* reaction SiCH3* → CH3* + Si* on Co/Si-terminated CoSi(100) precovered with 7.7 O per nm², cell cross-section 1.17 nm^2: optB88-vdW//rev-vdW-DF2 (remark: the same calculation in rev-vdW-DF2 missed its lab check on clean surfaces' barriers; the layer has a lower arrangement that the search missed; the surface itself rearranges; counts from the reactant's rearranged layer) transition-state destabilisation relative to the clean surface, both energies referenced to the gas (positive = less stable) 0.24 eV
* reaction Mo(PhEt)2* + O* → Mo(PhEt)* + cyclo[C(CH2CH3)(O)CHCHCHCHCH]* on Mo(110) precovered with 4.6 O per nm², 1.75 nm² cell, PhEt: ethylbenzene: rev-vdW-DF2 (remark: this method missed its lab check on clean surfaces' barriers; the clean surface's value is doubtful; only an estimate, as no saddle converged; the clean surface's cell may differ in width; it binds differently on the clean surface) transition-state destabilisation relative to the clean surface, both energies referenced to the gas (positive = less stable) 0.35 eV
* dissociation of adsorbed SiH$_{3}$Cl into adsorbed SiH$_{2}$Cl and H on O-covered, Si-terminated tetragonal MoSi$_{2}$(112) (12.1 O nm⁻²), cell cross-section 1.24 nm^2: r2SCAN+rVV10//rev-vdW-DF2 (remark: the same calculation in rev-vdW-DF2 missed its lab check on clean surfaces' barriers; the layer has a lower arrangement that the search missed; the surface itself rearranges; may include a further rebuilding of the surface; it binds differently on the clean surface) transition-state destabilisation relative to the clean surface, both energies referenced to the gas (positive = less stable) 0.96 eV
* elementary step N$_{2}$H$_{4}$* → NH$_{2}$NH* + H* on Ru(0001) precovered with 1.3 cyclopentadienyl groups per nm², cell cross-section 1.59 nm^2: r2SCAN+rVV10//rev-vdW-DF2 (remark: the same calculation in rev-vdW-DF2 missed its lab check on clean surfaces' barriers; the clean surface's cell may differ in width) transition-state destabilisation relative to the clean surface, both energies referenced to the gas (positive = less stable) 0.34 eV
* dissociation of adsorbed C$_{2}$H$_{2}$ into 2 adsorbed CH on Ir(111) at a B precoverage of 23.3 nm⁻², cell cross-section 1.03 nm^2: rev-vdW-DF2 (remark: this method missed its lab check on clean surfaces' barriers; the saddle has no imaginary mode on a rigid slab; the surface itself rearranges; the layer rearranges into a higher form than its reference, and a lower one may exist; the search may have missed a lower arrangement of the layer; the clean surface's value is doubtful) transition-state destabilisation relative to the clean surface, both energies referenced to the gas (positive = less stable) -0.31 eV
* reaction Ni(iPr-amd)2* → Ni(CH3CH(CH3)NC(CH3)NC(CH3)CH3)(iPr-amd)* + H* on Al/Ni-terminated NiAl(110) precovered with 0.6 iPr-amd per nm², 1.64 nm² cell, iPr-amd: N,N'-diisopropylacetamidinate: rev-vdW-DF2 (remark: this method missed its lab check on clean surfaces' barriers; the clean surface was searched harder than the layer; it binds differently on the clean surface) transition-state destabilisation relative to the clean surface, both energies referenced to the gas (positive = less stable) 0.94 eV
* reaction Rh(cod)(Cp)* + O* → Rh(cyclo[CCHCHCHCH])(cod)* + OH* on Rh(111) precovered with 7.6 O per nm², 1.57 nm² cell, cod: 1,5-cyclooctadiene: optB88-vdW//rev-vdW-DF2 (remark: the same calculation in rev-vdW-DF2 missed its lab check on clean surfaces' barriers; the layer rearranges into a higher form than its reference, and a lower one may exist; the search may have missed a lower arrangement of the layer; the clean surface's cell may differ in width) transition-state destabilisation relative to the clean surface, both energies referenced to the gas (positive = less stable) 0.28 eV
* bond cleavage in TiF$_{4}$* giving TiF$_{3}$* + F* on Si-terminated C54-TiSi$_{2}$(111) after preadsorption of 17.6 Ti atoms nm⁻², cell cross-section 1.36 nm^2: rev-vdW-DF2 (remark: this method missed its lab check on clean surfaces' barriers; the saddle has no imaginary mode on a rigid slab; it binds differently on the clean surface) transition-state destabilisation relative to the clean surface, both energies referenced to the gas (positive = less stable) -4.41 eV
* the reaction Co(Cp)* → Co(cyclo[CCHCHCHCH])* + H* on Si-terminated CoSi2(111) precovered with 2.0 Co(Cp) per nm², 1.49 nm² cell: r2SCAN+rVV10//rev-vdW-DF2 (remark: the same calculation in rev-vdW-DF2 missed its lab check on clean surfaces' barriers; only an estimate, as no saddle converged; the clean surface's cell may differ in width; it binds differently on the clean surface) transition-state destabilisation relative to the clean surface, both energies referenced to the gas (positive = less stable) 0.70 eV
* reaction HCl* → Cl* + H* on Al/Sc-terminated Al3Sc(111) precovered with 8.6 Cl per nm², cell cross-section 1.16 nm^2: optB88-vdW//rev-vdW-DF2 (remark: the same calculation in rev-vdW-DF2 missed its lab check on clean surfaces' barriers; the clean surface's value is doubtful; it binds differently on the clean surface) transition-state destabilisation relative to the clean surface, both energies referenced to the gas (positive = less stable) 0.52 eV